DFT results

Compound  Space group  System  Method  Remark  Result
Hf8FeCoZn2  #139  -  hybrid DFT (HSE06)  -  net magnetization 0.1 μB/atom
SrAg6As2  #123  -  DFT (r2SCAN)  -  a-axis lattice constant 4.244 Å; cell length c 10.03 Å; mass per unit volume 8.133 g cm⁻³; ⟨d_NN⟩ 2.811 Å; smallest first-neighbour distance of arsenic 2.701 Å; longest As–X distance (X = first-shell neighbor) 2.734 Å
BaRh2O6  #162  -  TM  -  mean atomic volume 15 Å³/atom
CaBi2HfO6  #146  -  AM05  -  mean atomic volume 15 Å³/atom
Ru2RhCo4Ni  P4/mmm  -  vdW-DF-C09  -  D(E) averaged from about 0.2 eV below to about 0.2 eV above E_F 1.568 states/eV per atom; electron spin polarization in an energy window around E_F -9.70 %; maximum local spin moment 0.532 Bohr magnetons
NbHf2SiC4  P3m1  -  hybrid DFT (HSE06)  doubtful: it includes the strain energy of another functional's geometry  formation energy from the elements -0.1 eV atom⁻¹
In4GaN5  #87  +0.8% uniaxial strain along [100]  MACE-MPA-0 (machine-learned potential)  -  strain energy E_s 0.489 meV per atom; tension-positive uniaxial stress 1.571 GPa
HfZrTiSe6  #149  -  hybrid DFT (HSE06)  -  calculated smallest valence-to-conduction band gap at the same k-point 1.394 eV
TiCu2Al  #194  -  DFT (r2SCAN)  -  a-axis lattice constant 4.108 Å; cell length c 7.596 Å; mass per unit volume 6.041 g cm⁻³; ⟨d_NN⟩ 2.485 Å; smallest first-neighbour distance of aluminum 2.466 Å; longest Al–X distance (X = first-shell neighbor) 2.466 Å
sodium yttrium oxide  #194  at 10 GPa  hybrid DFT (HSE06)  -  calculated smallest valence-to-conduction band gap at the same k-point 6.087 eV
V2Cr2Al5  #71  +2% biaxial strain in the (001) plane, other dimensions held  DFT (r2SCAN)  -  D(E) averaged from about 0.2 eV below to about 0.2 eV above E_F 0.567 states/eV per atom; electron spin polarization in an energy window around E_F -38.98 %; maximum local spin moment 3.320 Bohr magnetons; strain energy E_s 12.55 meV per atom; mean in-plane stress σ_∥ (positive = tensile) 4.277 GPa
La3LuSc2O9  #156  -1% biaxial strain in the (0001) plane  DFT (PBEsol)  -  average electron effective mass 1.80 m0